PBEsol gives Fe5Al3 [Im-3m] (+2% biaxial strain in the (001) plane) a net moment of 0.57 μB/atom.

BLYP predicts that tetragonal Co3AlS4 [I-42m, no. 121] has a net moment of 0.83 μB/atom.

PBEsol gives NbW2Co4 [I4mm] (on the lattice of NbW2Mo4) a net moment of 0.65 μB/atom.

B3LYP gives tetragonal KRbNaHoF6 [P4/nmm, no. 129] a net moment of 0.40 μB/atom.

HSE06 predicts that orthorhombic Co5Ni3Pt2 [Amm2, no. 38] (remark: doubtful: the cells may be in different spin or electronic states, so their differences needn't come from the stated change) has a net moment of 1.33 μB/atom.

HSE06 gives tetragonal CoAg2Cu2 [I4/mmm, no. 139] a net moment of 0.35 μB/atom.

TASK gives K3OsS4 [I4/mmm] (on the lattice of Rb3OsS4) a net moment of 0.13 μB/atom.

PBEsol+SOC gives Nb3Fe2Cu [P4/mmm] a net moment of 0.31 μB/atom.

HSE06 predicts that Ba2NiO3F [P4/nmm] has a net moment of 0.14 μB/atom.

r2SCAN gives Zn7CuO8 [P4/mmm] (+2% biaxial strain in the (110) plane, other dimensions held) a net moment of 0.06 μB/atom.

N12 gives Rb3CrS4 [I-43m] a net moment of 0.12 μB/atom.

PBEsol predicts that EuZnSbF [P4/nmm] (+0.75% shear strain between [001] and [100]) has a net moment of 1.73 μB/atom.

PBEsol predicts that tetragonal TiFeNi2 [I4/mmm, no. 139] has a net moment of 0.56 μB/atom.

SOGGA predicts that tetragonal Ti3Cu4 [I4/mmm, no. 139] ([001] axis strained uniaxially by -2.4%) has a net moment of 0.04 μB/atom.

WC predicts that trigonal Fe2Co3Pt [P-3m1, no. 164] ([0001] axis strained uniaxially by +2.4%) has a net moment of 1.74 μB/atom.

MS1 gives tetragonal Nb3Ru4Ni [I4/mmm, no. 139] a net moment of 0.08 μB/atom.

HSE06 gives tetragonal SmNiRuGe2 [I-4m2, no. 119] (at a pressure of 4.5 GPa) a net moment of 1.19 μB/atom.

PBEsol predicts that HfPd2Co [P4/mmm] has a net moment of 0.18 μB/atom.

TM predicts that MnPt2 [Pnma] has a net moment of 0.00 μB/atom.

r2SCAN predicts that tetragonal BaV2HfO6 [P4/mmm, no. 123] has a net moment of 0.40 μB/atom.

LDA predicts that CrCu2ZnN [P4/mmm] (-4.5% biaxial strain in the (001) plane) has a net moment of 0.19 μB/atom.

LDA predicts that tetragonal BaPrAlO4 [I4mm, no. 107] has a net moment of 0.29 μB/atom.

HSE06+D3(BJ) predicts that monoclinic MnIrO4 [C2/m, no. 12] (remark: doubtful) has a net moment of 0.33 μB/atom.

r2SCAN gives trigonal Zr3CrAl2C2 [P3m1, no. 156] a net moment of 0.24 μB/atom.

HSE06 predicts that monoclinic MnAu3Mg [P21/m, no. 11] (at the lattice parameters of MnAu3Al) has a net moment of 0.89 μB/atom.

r2SCAN predicts that monoclinic RhCo6 [C2/m, no. 12] has a net moment of 1.69 μB/atom.

r2SCAN+rVV10 gives tetragonal Ba2CuSi2O7 [P-421m, no. 113] a net moment of 0.08 μB/atom.

PBEsol gives orthorhombic VFePd4 [Cmmm, no. 65] (at the lattice parameters of NbFePd4) (remark: doubtful) a net moment of 0.00 μB/atom.

PBEsol gives Eu3SnZnTe5 [R3m] (-1.5% biaxial strain in the (0001) plane) a net moment of 2.10 μB/atom.

PBEsol predicts that tetragonal BaPbUCoO6 [I-4m2, no. 119] has a net moment of 0.10 μB/atom.

PBEsol gives cubic Mn3Sn [Fm-3m, no. 225] (remark: not the ground state) a net moment of 1.72 μB/atom.

r2SCAN50 gives orthorhombic MnZnF4 [Pnc2, no. 30] (remark: not the ground state) a net moment of 0.83 μB/atom.